{"formula": "Zn4SSe2Te", "sg": "I-42m", "case": "-2% uniaxial strain along [001]", "xc": "r2SCAN meta-GGA", "ε(0)": 9.7}